{"compound": "triclinic In2AlGaB2P6", "space_group": "P1", "method": "PET-OMat-S (machine-learned potential)", "bulk modulus B0 [GPa]": 87}